Computed values

DFT-r2SCAN run on InGaZnO₄ (amorphous, quench rate = 270 K/ps), O atom (bonded to 2 In and 1 Zn at 1.91 to 2.10 Å), pristine structure from quench run 3 (remark: such values missed their lab check; a learned potential made the glass) finished: C_Q(¹⁷O) = 5.39 MHz, η (EFG) = 0.60